Compound; Space group; Case; Functional; Lowest direct QP gap from one-shot GW on HSE06 with spin-orbit interaction included [eV]; Excess of the smallest direct quasiparticle bandgap over the fundamental one in one-shot GW from HSE06, with spin–orbit interaction [eV]
PdBrCl; No. 14; start: HSE06; G0W0@HSE06 (with r2SCAN's spin-orbit coupling added); 2.71; 0.08